DFT results

r2SCAN gives the fcc Cu Σ13 (510)[001] symmetric tilt grain boundary containing Ta (solute concentration at the boundary of 1 atom/0.98 nm²) (remark: only its sign was checked against measurements) a ΔW_sep per solute atom (Rice-Wang), as-cleaved solute site, negative for embrittlement of 1.74 eV and a ΔW_sep (solute at its as-cleaved surface site) of 0.29 J/m2.